Computed values

trimolybdenum silicide (Pm$\bar{3}$n, No. 223), antisite silicon on the molybdenum sublattice ($\mathrm{Si_{Mo}}$) / r²SCAN + dilute-defect thermodynamics (remark: not checked against measurements) / effective defect formation energy E$_f$,eff from the local Arrhenius slope of concentration at 300 °C, stoichiometric compound: 1.92 eV / apparent defect formation energy at 300 °C, 0.2 at.% excess Mo: 3.85 eV / apparent defect formation energy at 300 °C, 0.2 at.% excess Si: 0.00 eV